## self-trapped holes (a peroxide at charge +2) in amorphous In-Ga oxide (In:Ga = 1:5), on atoms within a few Å of an O site at the top of the valence band, originally bonded to Ga at 1.77 Å, Ga at 1.79 Å
HSE06 hybrid DFT results
remark: a learned potential made the glass; not checked against measurements, and a related check on crystals missed; one site in one model
(0/+2) level's depth below the conduction band minimum: 2.19 eV
(0/+2) level relative to the valence band maximum: 0.96 eV

## H interstitial in an amorphous In-Ga mixed oxide (In:Ga = 1:2 by moles of metal), 180-atom cell, configuration 6
r2SCAN meta-GGA results
remark: a learned potential made the glass; not checked against measurements; the RPA puts such levels lower in energy
Ec − E(+1/-1) between the ground-state sites of the two charge states (q = -1: hydride only): -0.78 eV
thermodynamic (+1/-1) level measured downwards from the conduction band minimum, with the site optimized separately for each charge state: -0.57 eV

## interstitial O in amorphous InGaZnO4, at a site where it rests at charge 0 as a peroxide ion, with O bonded to Ga at 1.88 Å, Zn at 2.07 Å, and O bonded to Zn at 2.00 Å, Zn at 2.22 Å
r2SCAN meta-GGA results
remark: a learned potential made the glass; not checked against measurements, and a related check on crystals missed; a single hole may be bound too weakly; one site in one model; includes a lasting rearrangement of the glass
(-2/-1) level's depth below the conduction band minimum: 1.07 eV
(-2/-1) level relative to the valence band maximum: 0.37 eV

## C on B's site beside an adatom of H in free-standing monolayer h-BN
rev-vdW-DF2 results
remark: the same atoms are lower as another defect; the conduction band edge is a weakly bound state; such values missed their lab check
(0/+2) level's depth below the conduction band minimum: 5.52 eV

## F_O in amorphous In-Ga-Zn-O (In:Ga:Zn = 2:2:1), fourfold O site in the pristine host, with Ga at 1.93 Å, In at 2.09 and 2.15 Å, and Zn at 2.15 Å
DD-PBE0 results
remark: a learned potential made the glass; not checked against measurements; one site in one model; includes a lasting rearrangement of the glass
(-1/+1) level's depth below the conduction band minimum: -0.25 eV

## interstitial O in amorphous In-Ga-Zn oxide (In:Ga:Zn = 1:1:2), at a site where it rests at charge 0 as a peroxide ion, with O bonded to Zn at 2.01 Å, In at 2.17 Å, and O bonded to Zn at 1.97 Å, In at 2.29 Å
r2SCAN meta-GGA results
remark: a learned potential made the glass; not checked against measurements, and a related check on crystals missed; a single hole may be bound too weakly; one site in one model; includes a lasting rearrangement of the glass
(-1/0) level's depth below the conduction band minimum: 0.68 eV
(-2/-1) level's depth below the conduction band minimum: 0.88 eV
(-1/0) level relative to the valence band maximum: 0.67 eV
(-2/-1) level relative to the valence band maximum: 0.47 eV

## N_O in amorphous In-Ga-Zn-O (In:Ga:Zn = 1:4:1), O site, first coordination shell in the undefected structure: 3 Ga at 1.83, 1.87, 1.97 Å
DD-PBE0 results
remark: a learned potential made the glass; not checked against measurements, and a related check on crystals missed; a single hole may be bound too weakly; one site in one model
(0/+1) level's depth below the conduction band minimum: 1.77 eV
(-1/0) level's depth below the conduction band minimum: 1.83 eV
(0/+1) level relative to the valence band maximum: 2.36 eV
(-1/0) level relative to the valence band maximum: 2.30 eV

## molecule of O2 occupying an interstice of the amorphous Ga2O3 network, site beside a cavity, triplet O2 when q = 0, no metal–O bond at either end
r2SCAN meta-GGA results
remark: a learned potential made the glass; not checked against measurements, and a related check on crystals missed; one site in one model; in a larger cell the conduction band may take its electrons
(-1/0) level's depth below the conduction band minimum: 0.08 eV
(-2/-1) level's depth below the conduction band minimum: 1.72 eV

## an interstitial O2 molecule in amorphous In-Ga-Zn oxide (In:Ga:Zn = 1:2:1), at a site beside a void where it rests at charge 0 as a triplet O2 molecule, with O bonded to no metal, and O bonded to no metal
r2SCAN meta-GGA results
remark: a learned potential made the glass; not checked against measurements, and a related check on crystals missed; one site in one model
(-2/0) level's depth below the conduction band minimum: 0.42 eV
(-1/0) level's depth below the conduction band minimum: 0.56 eV
(-2/-1) level's depth below the conduction band minimum: 0.27 eV

## interstitial O in amorphous In-Ga-Zn oxide (In:Ga:Zn = 3:1:2), at a site where it rests at charge 0 as a peroxide ion, with O bonded to Zn at 2.02 Å, and O bonded to Zn at 1.93 Å, Ga at 1.98 Å, In at 2.39 Å
HISS results
remark: a learned potential made the glass; not checked against measurements, and a related check on crystals missed; a single hole may be bound too weakly; one site in one model
(-1/0) level's depth below the conduction band minimum: 1.01 eV
(-2/-1) level's depth below the conduction band minimum: 1.52 eV
(-1/0) level relative to the valence band maximum: 2.08 eV
(-2/-1) level relative to the valence band maximum: 1.57 eV

## N on O's site in amorphous In-Ga-Zn oxide (In:Ga:Zn = 2:1:1), at an O site originally bonded to Ga at 1.83 Å, Ga at 1.88 Å, In at 2.12 Å
DD-PBE0 results
remark: a learned potential made the glass; not checked against measurements, and a related check on crystals missed; one site in one model
(-1/+1) level's depth below the conduction band minimum: 1.03 eV
(-1/+1) level relative to the valence band maximum: 2.13 eV

## O_i defect in amorphous In-Ga-Zn oxide, cation ratio In:Ga:Zn = 2:3:1, at a site where it rests at charge 0 as a peroxide ion, with O bonded to In at 2.12 Å, In at 2.19 Å, and O bonded to Ga at 2.00 Å, Ga at 2.03 Å
r2SCAN meta-GGA results
remark: a learned potential made the glass; not checked against measurements, and a related check on crystals missed; a single hole may be bound too weakly; one site in one model
(-1/0) level's depth below the conduction band minimum: 0.86 eV
(-2/-1) level's depth below the conduction band minimum: 1.09 eV
(-1/0) level relative to the valence band maximum: 0.73 eV
(-2/-1) level relative to the valence band maximum: 0.51 eV

## H_i defect in amorphous In-Ga-Zn oxide, cation ratio In:Ga:Zn = 2:1:3, mean across sites
HSE06 hybrid DFT results
remark: a learned potential made the glass; not checked against measurements; the RPA puts such levels lower in energy; some of its traps are shallow in r2SCAN, and may ionise in a larger cell
(-1/+1) level's depth below the conduction band minimum: -0.75 eV
depth of the ε(+1/-1) transition level below the CBM, after any downhill hop at each charge: -0.75 eV

## H interstitial in an amorphous In-Zn mixed oxide (In:Zn = 1:5 by moles of metal), average over samples
HISS results
remark: a learned potential made the glass; not checked against measurements; some of its traps are shallow in r2SCAN, and may ionise in a larger cell
thermodynamic (+1/-1) level measured downwards from the conduction band minimum, with the site optimized separately for each charge state: -0.48 eV

## interstitially incorporated O2 molecule in amorphous indium-gallium oxide (In:Ga molar ratio of 1:1), site next to a void, relaxing at q = 0 to triplet O2 with one O–In bond of 2.44 Å and no metal bond on the other O
HSE06 hybrid DFT results
remark: a learned potential made the glass; not checked against measurements, and a related check on crystals missed; one site in one model
(-2/0) level's depth below the conduction band minimum: 0.81 eV
(-1/0) level's depth below the conduction band minimum: 1.12 eV
(-2/-1) level's depth below the conduction band minimum: 0.51 eV

## an O vacancy holding one H in amorphous In2O3, mean over sites
HISS results
remark: a learned potential made the glass; not checked against measurements; only 7 of 21 sites gave a value; leaves out sites that trap nothing, so probably too deep for the whole film; some of its traps are shallow in r2SCAN, and may ionise in a larger cell
(-1/+1) level's depth below the conduction band minimum: -0.87 eV
depth of the ε(+1/-1) transition level below the CBM, after any downhill hop at each charge: -1.04 eV

## interstitial O in amorphous In-Zn oxide (In:Zn = 1:1), at a site where it rests at charge 0 as a peroxide ion, with O bonded to Zn at 1.98 Å, Zn at 2.10 Å, In at 2.62 Å, and O bonded to Zn at 2.03 Å, In at 2.11 Å
HISS results
remark: a learned potential made the glass; not checked against measurements, and a related check on crystals missed; one site in one model
(-2/0) level's depth below the conduction band minimum: 0.93 eV
(-2/0) level relative to the valence band maximum: 1.82 eV

## nitrogen incorporated in place of oxygen in an amorphous Ga-Zn-O network (Ga-to-Zn ratio of 1 to 1), 3-fold O site, pre-defect distances 1.84/1.86 Å to Ga and 1.94 Å to Zn
HISS results
remark: a learned potential made the glass; not checked against measurements, and a related check on crystals missed; a single hole may be bound too weakly; one site in one model
(0/+1) level's depth below the conduction band minimum: 2.09 eV
(-1/0) level's depth below the conduction band minimum: 1.10 eV
(0/+1) level relative to the valence band maximum: 1.37 eV
(-1/0) level relative to the valence band maximum: 2.36 eV

## F on O's site in amorphous Ga-Zn oxide (Ga:Zn = 1:2), at an O site originally bonded to Ga at 1.92 Å, Zn at 1.96 Å, Zn at 1.99 Å, Zn at 2.09 Å
HSE06 hybrid DFT results
remark: a learned potential made the glass; not checked against measurements; one site in one model; the ion has left its site, so it's more like an interstitial near a neutral vacancy; includes a lasting rearrangement of the glass
(-1/+1) level's depth below the conduction band minimum: -0.10 eV

## nitrogen incorporated in place of oxygen in an amorphous In-Zn-O network (In-to-Zn ratio of 1 to 3), O site originally coordinated by three Zn at 1.98, 2.03 and 2.04 Å and one In at 2.06 Å
HSE06 hybrid DFT results
remark: a learned potential made the glass; not checked against measurements, and a related check on crystals missed; a single hole may be bound too weakly; one site in one model
(0/+1) level's depth below the conduction band minimum: 0.44 eV
(-1/0) level's depth below the conduction band minimum: 0.61 eV
(0/+1) level relative to the valence band maximum: 1.50 eV
(-1/0) level relative to the valence band maximum: 1.32 eV

## H_i defect in amorphous In-Ga-Zn oxide, cation ratio In:Ga:Zn = 5:1:3, mean across sites
DD-PBE0 results
remark: a learned potential made the glass; not checked against measurements
(+1/-1) transition level below the conduction band minimum (only hydride configurations counted for charge -1): -0.90 eV

## N on O's site in amorphous In-Ga-Zn oxide (In:Ga:Zn = 2:1:2), at an O site originally bonded to Zn at 1.88 Å, Ga at 2.07 Å, In at 2.16 Å, In at 2.34 Å
r2SCAN meta-GGA results
remark: a learned potential made the glass; not checked against measurements, and a related check on crystals missed; the RPA puts such levels lower in energy; one site in one model
(-1/+1) level's depth below the conduction band minimum: 0.56 eV

## peroxide defect formed by hole self-trapping (charge state +2) in amorphous In-Ga-Zn-O (In:Ga:Zn = 10:1:1), on atoms within a few Å of an O site at the top of the valence band, originally bonded to Ga at 1.90 Å, Zn at 2.07 Å, In at 2.20 Å, In at 2.27 Å
HSE06 hybrid DFT results
remark: a learned potential made the glass; not checked against measurements, and a related check on crystals missed; one site in one model
(0/+2) level's depth below the conduction band minimum: 0.93 eV
(0/+2) level relative to the valence band maximum: 1.01 eV

## an O vacancy holding one H in amorphous In-Ga-Zn oxide (In:Ga:Zn = 4:2:3), mean over 3 sites with 3 In around the site
HSE06 hybrid DFT results
remark: a learned potential made the glass; not checked against measurements; the RPA puts such levels lower in energy; leaves out sites that trap nothing; some of its traps are shallow in r2SCAN, and may ionise in a larger cell
(-1/+1) level's depth below the conduction band minimum: -0.70 eV
depth of the ε(+1/-1) transition level below the CBM, after any downhill hop at each charge: -0.87 eV